H2O2 adsorbate on non-crystalline SiO2 with an areal density of 4.1 OH groups per nm² (molecular adsorption, coverage 0.69 nm⁻²) was studied in rev-vdW-DF2//r²SCAN+rVV10 (remark: the same calculation in r2SCAN+rVV10 missed its lab check; one small patch, and a learned potential made the glass; the surface is metastable, as it has a lower form), where its adsorption energy (negative if bound) equals -0.75 eV.